Calculated properties

crystal; symmetry; system; method; remark; formation energy [eV]
hexagonal ZrTaMo2S8; P-6m2, hexagonal; neutral S-site vacancy (V_S) (site 3 of 4), 36-atom cell, from the pure elements; r²SCAN+rVV10; doubtful: the cells may differ in a second way, such as a distortion that only some of them made, so their differences needn't come from the stated change; 3.57
orthorhombic RbKAlF5; Pmmm, orthorhombic; neutral native Rb interstitial (Rb_i), 32-atom cell, from the pure elements; LDA; doubtful: it includes the strain energy of another functional's geometry; 0.47
Cs2BeO2; C2/m; neutral O vacancy (next to 2 Be), 30-atom cell, from the pure elements; PBEsol; -; 5.80
triclinic Re2SeTe3; P-1, triclinic; neutral native Te interstitial (Te_i), 36-atom cell, from the pure elements; PBEsol; doubtful: it includes the strain energy of another functional's geometry; 2.69
tetragonal IrRh4Al5; P4/mmm, tetragonal; neutral Al antisite on the Ir site (Al_Ir), 40-atom cell, from the pure elements; PBEsol; -; 2.36
CaPd6Cu6; C2/m; neutral Pd vacancy (site 2 of 3), 26-atom cell, from the pure elements; PBEsol; -; 1.50
tetragonal ZrTa3C4; I4/mmm, tetragonal; neutral Zr antisite on the Ta site (Zr_Ta) (site 2 of 2), 40-atom cell, from the pure elements; HSE06; doubtful: it includes the strain energy of another functional's geometry; -0.85
UFeSi; Pnma; neutral Fe vacancy, 24-atom cell, from the pure elements; r2SCAN; doubtful: it includes the strain energy of another functional's geometry; -0.67
rhombohedral Ag3Mn3VSe8; R-3m, rhombohedral; neutral native vanadium interstitial, 30-atom cell, from the pure elements; r2SCAN; -; -1.42
rhombohedral TiV7; R-3m, rhombohedral; neutral vanadium-site vacancy (v_V) (next to 1 Ti and 7 V), 32-atom cell, Ti-rich; HSE06; doubtful: it includes the strain energy of another functional's geometry; 1.55
tetragonal SrZnSb2; I4/mmm, tetragonal; neutral Sr-site vacancy (V_Sr), 40-atom cell, from the pure elements; optB88-vdW; doubtful: it includes the strain energy of another functional's geometry; 3.36
orthorhombic In2AlP3; C2221, orthorhombic; neutral P antisite on the Al site (P_Al), 24-atom cell, from the pure elements; PBEsol; -; 2.89
orthorhombic Sc4BiSe3; Pmmm, orthorhombic; neutral Se-site vacancy (V_Se) (site 1 of 2), 32-atom cell, from the pure elements; PBEsol; -; 3.96
KTlS; P21/m; neutral K-on-Tl antisite, 36-atom cell, from the pure elements; r2SCAN; -; -0.93
TiSi2NbC4; P3m1; neutral Nb vacancy, 32-atom cell, from the pure elements; PBEsol; -; 4.19
orthorhombic Fe7NiB4; Amm2, orthorhombic; neutral Fe-site vacancy (V_Fe) (site 1 of 5), 36-atom cell, from the pure elements; SevenNet-0 (machine-learned potential); -; 1.84
La14InSn; P4/mmm; neutral In interstitial, 32-atom cell, from the pure elements; HSE06; doubtful: it includes the strain energy of another functional's geometry; -0.08
HfTi2O6; P1; neutral O vacancy (site 1 of 6), 36-atom cell, from the pure elements; HSE06; -; 4.74
monoclinic KMnF4; P21/c, monoclinic; neutral native K interstitial (K_i), 24-atom cell, from the pure elements; HSE06; doubtful: it includes the strain energy of another functional's geometry; -0.18
Mn3Cu3Se8; R-3m; neutral Cu vacancy (4-fold site), 28-atom cell, from the pure elements; PBEsol; -; 0.36
trigonal TaNbC; P3m1, trigonal; neutral C-site vacancy (V_C), 27-atom cell, from the pure elements; PBEsol; -; 3.02
monoclinic LiBi4Nb3O14; C2/c, monoclinic; neutral Bi-site vacancy (V_Bi) (7-fold site), 44-atom cell, from the pure elements; HSE06; -; 5.60
rhombohedral MgZn6O7; R3m, rhombohedral; neutral Mg antisite on the Zn site (Mg_Zn) (site 5 of 6), 42-atom cell, from the pure elements; SOGGA; doubtful: it includes the strain energy of another functional's geometry; -2.39
tetragonal BaPd2Au4; I4/mmm, tetragonal; neutral Au-site vacancy (V_Au), 28-atom cell, from the pure elements; OFR2; doubtful: it includes the strain energy of another functional's geometry; 0.88
Pb2CdSe3; P-3m1; neutral Se vacancy (next to 6 Pb), 24-atom cell, from the pure elements; PET-OMat-S (machine-learned potential); -; 2.09
monoclinic PdV2S2Se4; C2/m, monoclinic; neutral vanadium-site vacancy (v_V), 27-atom cell, from the pure elements; SCAN+rVV10; doubtful: it includes the strain energy of another functional's geometry; 4.37
rhombohedral Y8GaP3Se4; R-3m, rhombohedral; neutral P-site vacancy (V_P), 32-atom cell, from the pure elements; PBEsol; -; 4.01
orthorhombic In3Ga3As4Sb2; Pmm2, orthorhombic; neutral Sb antisite on the Ga site (Sb_Ga) (site 3 of 3), 24-atom cell, from the pure elements; r2SCAN; -; 2.00
tetragonal InGa2AlP4; I-4, tetragonal; neutral In antisite on the Ga site (In_Ga) (site 1 of 2), 40-atom cell, from the pure elements; HSE06; doubtful: it includes the strain energy of another functional's geometry; 0.54
orthorhombic ScZnGaAl; Pmmm, orthorhombic; neutral C in an interstitial position (C_i), 32-atom cell, from the pure elements; r²SCAN+SOC; doubtful: it includes the strain energy of another functional's geometry; 0.85
tetragonal CrPt6Ga; P4/mmm, tetragonal; neutral Cr antisite on the Ga site (Cr_Ga), 32-atom cell, from the pure elements; r2SCAN; -; 0.47
rhombohedral La8Ge3AsTe4; R-3m, rhombohedral; neutral Ge-site vacancy (V_Ge), 32-atom cell, from the pure elements; PET-OMat-S (machine-learned potential); -; 2.35